Computed values

Cu4AgAl in Pm by PBE -> mass density 8.034 g/cm3, average nearest-neighbor distance 2.561 Å, cell length a 4.415 Å, cell length b 2.839 Å, unit-cell edge length c 6.456 Å, cell angle beta (conventional cell) 96.47 °